Calculated properties

We ran DFT-r2SCAN on FeB-type ZrGe(210) and found that its r2SCAN molecular adsorption energy of H₂ is -0.33 eV.
We ran the study of a defect in HSE06 (with r2SCAN's lattice and size correction) on interstitial Br in Ba2ZnO3 (C2/c) and found that its HSE06 donor ionization energy is 3.40 eV, its defect acceptor charge transition level (CTL) relative to E_V from the HSE06 hybrid functional is 1.60 eV and its deepest defect level from the nearest band edge (HSE06) is 1.60 eV.
We ran DD-r2SCANH with spin-orbit coupling on β-Y₂Si₂O₇ and found that its calculated band gap E_g is 8.32 eV.
We ran DFT-r2SCAN on alpha-AgGaO₂(01-12) (R-3m) and found that its specific surface energy is 0.82 J/m^2.
We ran DFT-r2SCAN on CoCu₃Si₈P₁₂ (P1) and found that its maximum local magnetic moment is 1.53 Bohr magnetons, its net magnetization is 0.00 T and its E(lowest non-FM order) − E(FM) is -20 meV per magnetic atom.
We ran r2SCAN+rVV10 on SrPt₂As₂(001) (P2₁/c) and found that its vacuum work function is 4.00 eV.
We ran DFT-r2SCAN on PtZr₂₃N₁₂ (Pmm2) and found that its V/N is 16.0 Å^3/atom.
When the (101) surface of LaPd2Ga (Pnma) is calculated with DFT-r2SCAN, the vacuum work function is 2.76 eV.
When ordered Sr₂Sn₂.₅Ge₀.₅O₈ (Cm) is calculated with DD-r2SCANH with spin-orbit coupling, the calculated band gap E_g is 5.09 eV.
When monoclinic Cu₂SiS₃ is calculated with r2SCAN, averaged at 300 K, over all directions, the average effective mass of holes is 1.23 m0.
When interstitial Ag in CoSbS (P213) is calculated with r2SCAN, against HSE06's band edges, the deepest defect level measured from the nearest band edge is 0.29 eV.
When Ti4Ni2P3 (Amm2) is calculated with DFT-PBEsol, the density ρ is 5.78 g cm⁻³, the formation energy with respect to competing phases is 12 meV/atom and the DOS at the Fermi level is 0.58 per eV per atom.
When BaLu₂Te₄ (Pnma) is calculated with the Wannier-Mott model (on r2SCAN's masses and permittivity) (remark: by the Wannier-Mott model), the calculated E_b of the optical-gap exciton is 0.05 eV.
When a Cl interstitial in Sn₃WO₆ (C2/c) is calculated with r2SCAN+rVV10, against HSE06's band edges, the donor CTL below the CB minimum is 1.24 eV, the acceptor energy level E_A measured from the top of the valence band is 1.41 eV and the deepest defect level measured from the nearest band edge is 1.24 eV.
When CaSb₂Te₄ (R-3m) (start: r²SCAN) is calculated with GW (G0W0 from r2SCAN), the calculated band gap E_g is 0.96 eV.
We ran r2SCAN+U on Sr₇Cu₁₆MnO₂₄ (C2) and found that its density ρ is 5.52 g cm⁻³.